Calculated properties

Crystal & Symmetry & Theory & Wavenumber of the lowest-lying optical phonon at the Brillouin zone centre (negative if imaginary) [cm^-1] \\
\hline
PtNi2Cu3 & P-6m2, hexagonal & EAM (force field) & 41.68 \\
Sr2IrN2 & I4/mmm, tetragonal & PET-MAD-S 1.6 (machine-learned potential) & 105.4 \\
Rh4Ni3Ge & I4/mmm, tetragonal & DFT (PBEsol) & 117.3 \\
Ti5WCo4 & P4/mmm, tetragonal & DFT (PBEsol) & 56.04 \\
TaNbCo & Fmmm, orthorhombic & MACE-MPA-0 (machine-learned potential) & 97.84 \\
Pd6AuIn8 & R-3, rhombohedral & DFT (PBEsol) & 28.99 \\
Ir2PdNi & R-3m, rhombohedral & MACE-MPA-0 (machine-learned potential) & 68.03 \\
BaNiGe & P4/nmm, tetragonal & PET-OMat-S (machine-learned potential) & 20.26 \\
Mg5Pt6Al & Immm & SevenNet-0 (machine-learned potential) & 56.60 \\
Ba2Ca3Ag2 & C2/m & DFT (PBEsol) & 47.41 \\
K4PdAs2 & R-3m, rhombohedral & PET-OMAD-S (machine-learned potential) & 42.63 \\
BaAg2InSe4 & I-42m, tetragonal & DFT (PBEsol) & 20.86 \\
Sc4Pt2AuAg & R-3m, rhombohedral & MACE-MPA-0 (machine-learned potential) & 33.76 \\
Pd2InGa & P6_3/mmc, hexagonal & PET-OMAD-S (machine-learned potential) & 65.45 \\
Ba5Se4Te & Immm & PET-OMAD-S (machine-learned potential) & 41.14 \\
BeZnSn2As4 & I-4, tetragonal & DFT (PBEsol) & 67.65 \\